r2SCAN predicts that Na₃Li₈Er₃O₁₀ in C2/c has a ΔH_f of -2.54 eV per atom. r²SCAN+rVV10 predicts that the (001) facet of PbAs₂Po₄ in C2/m has a VBM depth below vacuum of 4.68 eV. r2SCAN predicts that the (112̄6) facet of AlCl₃ in R3̄c has a surface energy of 0.08 J/m2. r2SCAN gives InGaTe₅ in I4̄ (temperature: 600, carriers: electrons, doping: 19) a longitudinal modulus used as AMSET input of 38 GPa. r2SCAN predicts that the (116) facet of Mg₂SnAs₂Se in I4̄m2 has a VBM depth below vacuum of 5.50 eV. Boltzmann equation in r²SCAN, with Al's mass set to 69.7 gives MnAlSi in I4mm (temperature: 300, grain: 20, mass of: Al, mass: 69.7) an off-diagonal share of the phonon thermal conductivity at 300 K from r2SCAN Boltzmann transport with one atomic species assigned a different mass of 0.00 %, a Γ_4ph/Γ_total of heat-carrying phonons at 300 K (r2SCAN, BTE, mass of one element changed) of 3.0 %, a κ-weighted median phonon MFP at 300 K with mass substitution on one element (Boltzmann transport, r2SCAN meta-GGA) of 38.5 nm, a BTE-calculated LTC along the a axis at 300 K using r2SCAN with one element assigned a different mass of 21.98 W/(m K), a r2SCAN lattice thermal conductivity κ_lat in the b direction at 300 K from the Boltzmann transport equation with one element's mass altered of 21.98 W/(m K) and a κ_ph ∥ c (300 K, phonon BTE, DFT-r2SCAN, modified mass for one element) of 16.60 W/(m K). r2SCAN gives Mg₃B₄O in R3m a volumetric mass density of 2.77 g/cc, an energy relative to the most stable decomposition products of 92 meV atom⁻¹, a cohesive energy E_c of 4.88 eV per atom and a Fermi-level density of states of 0.17 per eV per atom. HSE06 gives Cs₂AgNbSe₄ in Fddd a calculated smallest direct gap of 2.80 eV and a calculated electronic band gap E_g with SOC included of 2.65 eV.